GGA-PBE gives a (11-20)-oriented surface of InAlAsP [P3m1] (6.2 Å film) a surface energy γ of 0.60 J m-2.
GGA-PBEsol gives a (0 0 1)-oriented surface of Pd₃B [Pnma] (4.8 Å film) a surface energy γ of 1.64 J m-2.